First-principles data

We ran r2SCAN+U on orthorhombic WF4 (Fmmm) and found that its density ρ is 6.66 g/cm³ and its energy relative to the most stable decomposition products is 50 meV per atom.
When monoclinic Mn2LiF6 (C2/c) is calculated with DFT-PBE, the calculated Eg (direct) is 0.28 eV.
When tetragonal Mn4Si (I4/m) is calculated with DFT-r2SCAN, the net magnetization is 0.00 Bohr magnetons per atom.
We ran DFT-PBEsol on MgBe2Al2N4 (P-3m1) and found that its E_form is -1.21 eV atom⁻¹.